DFT results

Ca2LaTaO6 (Pc, No. 7) was studied in r²SCAN, where its D_calc equals 6.04 g cm⁻³, its E_hull (compound itself excluded from the hull) equals -10 meV/atom and its E_coh equals 6.74 eV atom⁻¹.
Within r²SCAN+rVV10, ZrRhGe (Pnma, No. 62) is found to have a D_calc of 8.91 g cm⁻³, an E_hull (compound itself excluded from the hull) of -89 meV/atom, an E_coh of 6.31 eV atom⁻¹ and a DOS(EF) of 0.61 per eV per atom.
Hg3Cd8WSe12 (P1, No. 1) was studied in r²SCAN+rVV10, where its D_calc equals 6.41 g cm⁻³, its E_hull (compound itself excluded from the hull) equals 187 meV/atom, its E_coh equals 2.65 eV atom⁻¹ and its DOS(EF) equals 0.06 per eV per atom.
Mg3TeSe2 (Cc) was studied in r²SCAN+rVV10, where its D_calc equals 3.51 g cm⁻³, its E_hull (compound itself excluded from the hull) equals 24 meV/atom and its E_coh equals 3.52 eV atom⁻¹.
Within r²SCAN, Lu2ZrO5 (C2/c, No. 15) is found to have a D_calc of 7.84 g cm⁻³, an E_hull (compound itself excluded from the hull) of 68 meV/atom and an E_coh of 7.29 eV atom⁻¹.
Hf3Zn3N (Fd-3m, No. 227) was studied in r²SCAN+rVV10, where its D_calc equals 11.76 g cm⁻³, its E_hull (compound itself excluded from the hull) equals -34 meV/atom, its E_coh equals 5.10 eV atom⁻¹ and its DOS(EF) equals 0.45 per eV per atom.
Within r²SCAN, V2FeGe (P4_2/mmc, No. 131) is found to have a D_calc of 7.45 g cm⁻³, an E_hull (compound itself excluded from the hull) of 45 meV/atom, an E_coh of 4.75 eV atom⁻¹ and a DOS(EF) of 0.62 per eV per atom.
Within r²SCAN+rVV10, Ga2Se2S (Imm2, No. 44) is found to have a D_calc of 4.62 g cm⁻³, an E_hull (compound itself excluded from the hull) of 7 meV/atom and an E_coh of 3.64 eV atom⁻¹.
Within r²SCAN, Ba4Nb2O9 (P-6) is found to have a D_calc of 5.61 g cm⁻³ and an E_coh of 6.24 eV atom⁻¹.
Ag2HgSiSe4 (I-42m, No. 121) was studied in r²SCAN+rVV10, where its D_calc equals 6.21 g cm⁻³, its E_hull (compound itself excluded from the hull) equals 29 meV/atom and its E_coh equals 3.13 eV atom⁻¹.
Within r²SCAN+rVV10, Cu2MgSiSe3S (Pmn2_1, No. 31) is found to have a D_calc of 4.48 g cm⁻³, an E_hull (compound itself excluded from the hull) of 23 meV/atom and an E_coh of 3.93 eV atom⁻¹.
Within r²SCAN, ZrW31 (Fm-3m, No. 225) is found to have a D_calc of 18.74 g cm⁻³, an E_hull (compound itself excluded from the hull) of 17 meV/atom, an E_coh of 7.89 eV atom⁻¹ and a DOS(EF) of 0.31 per eV per atom.
ordered Sr0.75Ca0.25O (Cmmm, No. 65) was studied in r²SCAN, where its D_calc equals 4.66 g cm⁻³, its E_hull (compound itself excluded from the hull) equals 27 meV/atom and its E_coh equals 5.36 eV atom⁻¹.
CdSb2 (I4122) was studied in r²SCAN+rVV10, where its D_calc equals 6.27 g cm⁻³, its E_hull (compound itself excluded from the hull) equals 20 meV/atom and its E_coh equals 2.34 eV atom⁻¹.
Within GGA-PBEsol, NaRh4As12 (Im-3, No. 204) is found to have a D_calc of 7.20 g cm⁻³, an E_hull (compound itself excluded from the hull) of -4 meV/atom and a DOS(EF) of 0.33 per eV per atom.
Mg8In (I4/mmm, No. 139) was studied in r²SCAN, where its D_calc equals 2.54 g cm⁻³, its E_hull (compound itself excluded from the hull) equals 10 meV/atom, its E_coh equals 1.83 eV atom⁻¹ and its DOS(EF) equals 0.36 per eV per atom.